Simulation summary

crystal, space group, theory, L* (CIELAB colour), redness (a*), CIE 1976 b* coordinate, CIELAB chroma C*
WNiP, P-62m, DFT-r2SCAN, 73, 1, -2, 2
tetragonal LaScMg₂ intermetallic, "P4/mmm, No. 123", DFT-r2SCAN, 84, 0.00, 5, 5